| formula | case | method | electron effective mass [m_e] |
|---|---|---|---|
| WMoS$_4$ | sheet | GFN1-xTB (tight binding) | 0.49 |